formula	case	functional	result
transition state of the gas-phase silylation Hf(N(CH3)2)4 + SiH4 → Hf(N(CH3)2)3(SiH3) + HN(CH3)2	on the singlet potential energy surface	ωB97X-D3(BJ)	length of the Hf-N bond being cleaved 2.20 Å; Mayer bond order of the breaking Hf–N bond 0.58; length of the H-Si bond being cleaved 1.85 Å; Mayer bond order of the breaking H–Si bond 0.50; Hf-Si distance (forming bond) 3.03 Å; BO_Mayer(Hf–Si) of the forming bond 0.41
the gas-phase reaction HfCl4 + SiH3NHSiH3 → Hf(N(SiH3)2)Cl3 + HCl	second reactant: a molecular model of an imide bridge; surface modeled: silicon nitride	ωB97X-D3(BJ)	d(Hf–N) of the new bond in the first product 2.01 Å; MBO(Hf–N) for the new bond in the first product 1.04; Hf Hirshfeld charge (first product) 0.66 e; r_H–Cl (new bond in product 2) 1.28 Å; MBO of the newly formed H–Cl bond in product 2 0.99
pre-reaction adduct for gas-phase formation of Hf(CH3CH2NCH3)3(OSiH3) and CH3CH2NHCH3 from Hf(CH3CH2NCH3)4 and SiH3OH	singlet; second reactant: a molecular model of a lone silanol, in its smallest model; surface modeled: silica	ωB97X-D3(BJ)	Hf–N distance (bond broken in the reaction) 2.06 Å; Hf-N MBO (bond broken on reaction) 1.03; H–O distance (bond broken in the reaction) 0.96 Å; H-O MBO (bond broken on reaction) 0.92; r_Hf–O (bond formed during the reaction) 2.23 Å; hafnium-oxygen bond order from Mayer analysis for the bond that the reaction forms 0.38
water-solvated Hf(NH2)3-NHHf(NH2)3	before the bond indicated by the dash is attacked	B3LYP-D4/C-PCM	Hf-N bond distance (bond to the leaving group) 2.068 Å
gaseous Hf(NMe2)4(PMe3)	-	PBE0-D3(BJ)	Hf-N bond length (central atom to ligand) 2.063 Å; Hf-P bond length (central atom to ligand) 2.914 Å; IAO partial charge of the central Hf atom 1.29 e; QTAIM charge on the central Hf 2.45 e
gaseous Hf(NMe2)2(OEt)	name: bis(dimethylamido)(ethoxo)hafnium	ωB97X-D3(BJ)	distance from the hafnium centre to a ligand nitrogen atom 2.045 Å; Hf-O internuclear distance 1.934 Å; angle N-Hf-N 122 degrees; smallest angle between Hf–N and Hf–O bonds at the same Hf atom 117 degrees; largest N–Hf–O bond angle 121 degrees
gaseous Hf(NMe2)3(OiPr)	-	PBE0-D3(BJ)	Hf-N bond length (central atom to ligand) 2.034 Å; Hf-O bond length (central atom to ligand) 1.930 Å; IAO partial charge of the central Hf atom 1.41 e; QTAIM charge on the central Hf 2.50 e
gas-phase reaction Hf(N(CH3)2)4 + cyclo[NHSiH2NHSiH2] → Hf(NHSiH2NHSiH2N(CH3)2)(N(CH3)2)3	second reactant: a molecular model of a silazane ring of two Si; surface modeled: silicon nitride	ωB97X-D3(BJ)	reacting Hf-N bond length in reactant 1 2.05 Å; Mayer bond order of the first reactant's reacting hafnium–nitrogen bond 1.04; q_Hirshfeld(Hf) in the first reactant 0.70 e
gaseous Hf(NMe2)(OMe)3	-	PBE0-D3(BJ)	Hf-N bond length (central atom to ligand) 2.033 Å; Hf-O bond length (central atom to ligand) 1.921 Å; IAO partial charge of the central Hf atom 1.53 e; QTAIM charge on the central Hf 2.62 e
vapor-phase conversion of HfF4 to Hf(N(CH3)2)F3 by ligand exchange with SiH3N(CH3)2 (byproduct SiH3F)	-	ωB97X-D3(BJ)	d(Hf–N) of the new bond in the first product 2.00 Å; MBO(Hf–N) for the new bond in the first product 1.08; Hf Hirshfeld charge (first product) 0.93 e; r_Si–F (new bond in product 2) 1.61 Å; MBO of the newly formed Si–F bond in product 2 1.06; Si Hirshfeld charge (product 2) 0.43 e
the gas-phase reaction Hf(CH3O)(MeCp)2(CH3) + Si(NH2)4 → Hf(NHSi(NH2)3)(MeCp)2(CH3) + CH3OH	second reactant: a molecular model of an amino group; surface modeled: silicon nitride	ωB97X-D3(BJ)	d(Hf–N) of the new bond in the first product 2.07 Å; MBO(Hf–N) for the new bond in the first product 1.06; Hf Hirshfeld charge (first product) 0.55 e; r_H–O (new bond in product 2) 0.96 Å; MBO of the newly formed H–O bond in product 2 0.98
second transition state in the aqueous cleavage of the Hf-N bond of Hf(OH)3-NHHf(OH)3 (a cluster model of the oxidised surface of a nitride of Hf) by HF2⁻	3 further explicit waters, etchant at 1 mol/L, a path on which the metal first binds the new group; at this point: Hf-N breaks	B3LYP-D4/C-PCM	Hf-N bond distance (bond to the leaving group) 3.315 Å; magnitude of the imaginary vibrational frequency 46 cm^-1
gas-phase reaction Hf(N(CH3)2)3Cp + Si(NH2)4 → Hf(NHSi(NH2)3)(N(CH3)2)2Cp + HN(CH3)2	second reactant: a molecular model of an amino group; surface modeled: silicon nitride	ωB97X-D3(BJ)	reacting Hf-N bond length in reactant 1 2.05 Å; Mayer bond order of the first reactant's reacting hafnium–nitrogen bond 1.04; q_Hirshfeld(Hf) in the first reactant 0.63 e; internuclear distance of the reacting H–N bond in the second reactant 1.01 Å; MBO(H–N) for the reacting bond in the second reactant 0.95
gas-phase reaction Hf(N(CH3)2)4 + SiH(NH2)3 → HfH(N(CH3)2)3 + Si(NH2)3(N(CH3)2)	second reactant: a molecular model of a hydride on nitride; surface modeled: silicon nitride	ωB97X-D3(BJ)	reacting Hf-N bond length in reactant 1 2.05 Å; Mayer bond order of the first reactant's reacting hafnium–nitrogen bond 1.04; q_Hirshfeld(Hf) in the first reactant 0.70 e; internuclear distance of the reacting Si–H bond in the second reactant 1.49 Å; MBO(Si–H) for the reacting bond in the second reactant 0.95; Hirshfeld charge of the silicon atom in the second reactant 0.42 e
gas-phase reaction HfCpCl3 + SiH3NHSiH3 → Hf(N(SiH3)2)CpCl2 + HCl	second reactant: a molecular model of an imide bridge; surface modeled: silicon nitride	ωB97X-D3(BJ)	d(Hf–N) of the new bond in the first product 2.04 Å; MBO(Hf–N) for the new bond in the first product 0.99; Hf Hirshfeld charge (first product) 0.60 e; r_H–Cl (new bond in product 2) 1.28 Å; MBO of the newly formed H–Cl bond in product 2 0.99
gaseous Hf(NMe2)(OH)3	name: (dimethylamido)trihydroxohafnium	ωB97X-D3(BJ)	Hf-N internuclear distance 2.036 Å; distance from the hafnium centre to a ligand oxygen atom 1.941 Å; smallest angle between Hf–N and Hf–O bonds at the same Hf atom 106 degrees; largest N–Hf–O bond angle 110 degrees; narrowest O–Hf–O angle 109 degrees; max. bond angle O-Hf-O 115 degrees
gas-phase reaction HfCp2Cl2 + SiH3NHSiH3 → Hf(N(SiH3)2)Cp2Cl + HCl	second reactant: a molecular model of an imide bridge; surface modeled: silicon nitride	ωB97X-D3(BJ)	d(Hf–N) of the new bond in the first product 2.09 Å; MBO(Hf–N) for the new bond in the first product 0.88; Hf Hirshfeld charge (first product) 0.57 e; r_H–Cl (new bond in product 2) 1.28 Å; MBO of the newly formed H–Cl bond in product 2 0.99
the gas-phase reaction Hf(CH3)2Cp2 + cyclo[NHSiH2NHSiH2] → Hf(cyclo[NSiH2NHSiH2])(CH3)Cp2 + CH4	second reactant: a molecular model of a silazane ring of two Si; surface modeled: silicon nitride	ωB97X-D3(BJ)	d(Hf–N) of the new bond in the first product 2.06 Å; MBO(Hf–N) for the new bond in the first product 0.97; Hf Hirshfeld charge (first product) 0.56 e; r_H–C (new bond in product 2) 1.10 Å; MBO of the newly formed H–C bond in product 2 1.00
gas-phase reaction HfCl4 + cyclo[NHSiH2NHSiH2] → Hf(cyclo[NSiH2NHSiH2])Cl3 + HCl	second reactant: a molecular model of a silazane ring of two Si; surface modeled: silicon nitride	ωB97X-D3(BJ)	d(Hf–N) of the new bond in the first product 1.97 Å; MBO(Hf–N) for the new bond in the first product 1.16; Hf Hirshfeld charge (first product) 0.70 e; r_H–Cl (new bond in product 2) 1.28 Å; MBO of the newly formed H–Cl bond in product 2 0.99
gaseous Hf(NMe2)(OiPr)3	-	PBE0-D3(BJ)	Hf-N bond length (central atom to ligand) 2.031 Å; Hf-O bond length (central atom to ligand) 1.929 Å; IAO partial charge of the central Hf atom 1.50 e; QTAIM charge on the central Hf 2.61 e
gas-phase reaction Hf(CH3)2Cp2 + cyclo[NHSiH2NHSiH2] → Hf(cyclo[NSiH2NHSiH2])(CH3)2Cp + CpH	second reactant: a molecular model of a silazane ring of two Si; surface modeled: silicon nitride	ωB97X-D3(BJ)	d(Hf–N) of the new bond in the first product 2.03 Å; MBO(Hf–N) for the new bond in the first product 0.99; Hf Hirshfeld charge (first product) 0.67 e; r_H–C (new bond in product 2) 1.11 Å; MBO of the newly formed H–C bond in product 2 0.92
product complex of the gas-phase reaction Hf(N(CH3)2)4 + Si(OH)(NH2)3 → Hf(OSi(NH2)3)(N(CH3)2)3 + HN(CH3)2	singlet; second reactant: a molecular model of a silanol on nitride; surface modeled: silicon nitride	ωB97X-D3(BJ)	Hf–N distance (bond broken in the reaction) 2.48 Å; Hf-N MBO (bond broken on reaction) 0.27; H–O distance (bond broken in the reaction) 2.51 Å; H-O MBO (bond broken on reaction) 0.00; r_Hf–O (bond formed during the reaction) 2.10 Å; hafnium-oxygen bond order from Mayer analysis for the bond that the reaction forms 0.74
third intermediate in the aqueous cleavage of the Hf-N bond of Hf(OH)3-NH2 (a cluster model of the oxidised surface of a nitride of Hf) by H2O2 (keeping its O-O bond)	3 further explicit waters, etchant at 1 mol/L, a path on which the metal first binds the new group; at this point: with the bond whole and a new group other than water on the metal	B3LYP-D4/C-PCM	Hf-N bond distance (bond to the leaving group) 2.388 Å